Calculated properties

compound & space group & system & method & remark & result \\
\hline
NbTe$_{4}$W & P$\bar{3}$m1, no. 164 & Bi$_{W}$, 1 in 6 & rVV10 & - & near-Fermi-level density of states (DOS, window half-width ≈ 0.4 eV) 0.627 states/eV per atom \\
PtGe2 & Pnnm & (110) surface, 8.5 Å film & HSE06 & - & near-Fermi-level density of states (DOS, window half-width ≈ 0.4 eV) 0.266 states/eV per atom \\
CuNi$_{2}$PtTi$_{8}$ & I4/mmm, no. 139 & - & AM05 & - & near-Fermi-level density of states (DOS, window half-width ≈ 0.4 eV) 0.827 states/eV per atom \\
MoS$_{2}$TaTe$_{2}$ & P3m1, no. 156 & - & PBEsol & - & near-Fermi-level density of states (DOS, window half-width ≈ 0.4 eV) 0.556 states/eV per atom; largest on-site spin moment 0.000 Bohr magnetons \\
Cu$_{4}$Hf$_{3}$Si$_{2}$ & P$\bar{6}$2m, no. 189 & neutral Va$_{Cu}$ (9-fold site), 27-atom cell & SOGGA11 & - & near-Fermi-level density of states (DOS, window half-width ≈ 0.4 eV) 0.366 states/eV per atom \\
Pt7Ag & Fm-3m & neutral Ag vacancy, 32-atom cell & r2SCAN & - & near-Fermi-level density of states (DOS, window half-width ≈ 0.4 eV) 1.131 states/eV per atom \\
L10 NiPt & P4/mmm & Ti substituting for Pt, 1 in 16 & PBEsol & - & near-Fermi-level density of states (DOS, window half-width ≈ 0.4 eV) 1.489 states/eV per atom; degree of spin polarisation around E$_{F}$ -25.93 %; total spin magnetic moment of the cell 11.5 Bohr magnetons; largest on-site spin moment 0.564 Bohr magnetons \\
Ge$_{3}$Si$_{3}$Y$_{2}$ & C2/m, no. 12 & - & PBEsol & - & near-Fermi-level density of states (DOS, window half-width ≈ 0.4 eV) 0.349 states/eV per atom; Voigt–Reuss–Hill shear modulus 60.81 GPa; polycrystalline Young's modulus (Hill) 148.5 GPa; ν$_{H}$ 0.221; isotropic aggregate V$_{P}$ 5.720 km s⁻¹; polycrystalline shear wave velocity 3.423 km s⁻¹ \\
YRh2NiB & P2/m & Ga substituting for B, 1 in 6 & r2SCAN+rVV10 & - & near-Fermi-level density of states (DOS, window half-width ≈ 0.4 eV) 0.164 states/eV per atom \\
C$_{5}$Nb$_{2}$Ta$_{2}$Ti & C2/m, no. 12 & - & LDA & - & near-Fermi-level density of states (DOS, window half-width ≈ 0.4 eV) 0.328 states/eV per atom \\
Bi$_{10}$La$_{6}$NbTi & P$\bar{3}$1m, no. 162 & - & vdW-DF2 & - & near-Fermi-level density of states (DOS, window half-width ≈ 0.4 eV) 0.614 states/eV per atom \\
D03 Fe$_{3}$Ga & - & Ge$_{Ga}$, 1 in 8 & LDA & - & near-Fermi-level density of states (DOS, window half-width ≈ 0.4 eV) 1.083 states/eV per atom; degree of spin polarisation around E$_{F}$ -3.88 %; total spin magnetic moment of the cell 43.41 Bohr magnetons; largest on-site spin moment 2.358 Bohr magnetons \\
Al$_{2}$Mn & Cmcm, no. 63 & Tl$_{Al}$ (next to 6 Al and 6 Mn), 1 in 24 & r2SCAN & not the ground state & near-Fermi-level density of states (DOS, window half-width ≈ 0.4 eV) 0.453 states/eV per atom; degree of spin polarisation around E$_{F}$ -28.27 %; total spin magnetic moment of the cell 29.31 Bohr magnetons; largest on-site spin moment 2.892 Bohr magnetons \\
B$_{12}$ErV$_{17}$ & P4/m, no. 83 & - & PBEsol & - & near-Fermi-level density of states (DOS, window half-width ≈ 0.4 eV) 0.612 states/eV per atom; degree of spin polarisation around E$_{F}$ -20.20 %; largest on-site spin moment 2.718 Bohr magnetons \\
ZrMoTiSe3Te3 & Cm & - & r2SCAN+rVV10 & - & near-Fermi-level density of states (DOS, window half-width ≈ 0.4 eV) 0.569 states/eV per atom \\
Mo$_{7}$Pt$_{3}$W$_{2}$ & Pm, no. 6 & Hf$_{W}$ (site 2 of 2), 1 in 4 & MGGAC & - & near-Fermi-level density of states (DOS, window half-width ≈ 0.4 eV) 0.831 states/eV per atom \\
In$_{2}$S$_{4}$Sc & Imma, no. 74 & Ga$_{In}$ (4-fold site), 1 in 8 & r2SCAN & - & near-Fermi-level density of states (DOS, window half-width ≈ 0.4 eV) 0.349 states/eV per atom \\
Y2CoAuC & Cmmm & - & r2SCAN & - & near-Fermi-level density of states (DOS, window half-width ≈ 0.4 eV) 0.433 states/eV per atom \\
Pt$_{2}$Te$_{3}$ & R$\bar{3}$m, no. 166 & Sn$_{Pt}$ (next to 6 Te), 1 in 16 & LDA & - & near-Fermi-level density of states (DOS, window half-width ≈ 0.4 eV) 0.365 states/eV per atom \\
Au$_{4}$Ca$_{3}$Y & Im$\bar{3}$m, no. 229 & neutral Va$_{Ca}$, 32-atom cell & BEEF-vdW & - & near-Fermi-level density of states (DOS, window half-width ≈ 0.4 eV) 0.674 states/eV per atom \\
Pt$_{2}$Se$_{3}$Te$_{3}$Ti & P3m1, no. 156 & Sb$_{Te}$ (site 1 of 3), 1 in 12 & r2SCAN+D3(BJ)-ATM & - & near-Fermi-level density of states (DOS, window half-width ≈ 0.4 eV) 0.371 states/eV per atom; degree of spin polarisation around E$_{F}$ 31.98 %; total spin magnetic moment of the cell 1.305 Bohr magnetons; largest on-site spin moment 0.377 Bohr magnetons \\
La$_{2}$Mn$_{3}$P$_{4}$Rh & P$\bar{4}$m2, no. 115 & Cu$_{Mn}$ (site 3 of 3), 1 in 9 & optB88-vdW & doubtful: the cells may be in different spin or electronic states, so their differences needn't come from the stated change & near-Fermi-level density of states (DOS, window half-width ≈ 0.4 eV) 0.817 states/eV per atom; total spin magnetic moment of the cell 14.99 Bohr magnetons \\
Au$_{4}$Ca$_{3}$Sc & P4/mmm, no. 123 & Ga$_{Au}$ (14-fold site), 1 in 16 & HSE06 & doubtful & near-Fermi-level density of states (DOS, window half-width ≈ 0.4 eV) 0.476 states/eV per atom \\
As$_{2}$In$_{7}$Sb$_{5}$ & C2/m, no. 12 & neutral Va$_{In}$ (site 1 of 4), 42-atom cell & HSE06 & - & near-Fermi-level density of states (DOS, window half-width ≈ 0.4 eV) 0.333 states/eV per atom \\